{"formula": "Ba2O5W", "sg": "Pnma, orthorhombic", "case": "vanadium at the tungsten position, sublattice concentration 1/4", "xc": "r²SCAN", "a-axis length [Å]": 7.433, "unit cell dimension b [Å]": 5.755, "unit-cell parameter c [Å]": 11.43, "average of the 6 shortest interatomic distances from the doping site [Å]": 1.951, "relative change in volume per atom [%]": -0.408}
{"formula": "F6KPt", "sg": "R-3m, rhombohedral", "case": "strontium at the potassium position (SrK), 25% Sr doping", "xc": "r²SCAN", "a-axis length [Å]": 7.410, "unit-cell parameter c [Å]": 7.237, "average of the 12 shortest interatomic distances from the doping site [Å]": 2.711, "relative change in volume per atom [%]": -3.113}